Calculated properties

Q: What does r2SCAN ΔSCF on r2SCAN+rVV10 geometries give for an S atom (in F3S, which has no bond to the surface; bonded to 3 F) of reacted SF6 (split into F3S (with no bond to the surface), F (on In), F (on As) and F (on Ga)) on clean (110) surface of In0.5Ga0.5As (adsorbate coverage of 0.69 per nm²) (remark: its lab check passed, but had no case like this; the alloy is an ordered stand-in; other products may be lower; less sure, as electrons probably drifted into a level that the hole pulls down; a charge-transfer final state, so the main line may lie higher; functionals disagree widely)?
A: The BE(S 2p3/2) relative to E_vac of the surface prior to adsorption (single-line experimental calibration) is 174.45 eV.

Task: estimate the PBEsol ΔSCF on r2SCAN+rVV10 geometries result for an S atom (bonded to H and C, and to Hf of the surface; donating an H bond to O) of intact adsorbed EtSH on monoclinic HfO2 with a fluorinated (001) face carrying bridging fluorine at an areal density of 7.6 nm⁻² (adsorbate coverage of 0.95 per nm²) (remark: its lab check passed, but had no case like this; one of several forms of this termination; the surface is metastable, as it has a lower form).
Answer: BE(S 2p3/2) relative to E_vac of the surface prior to adsorption (single-line experimental calibration) 169.12 eV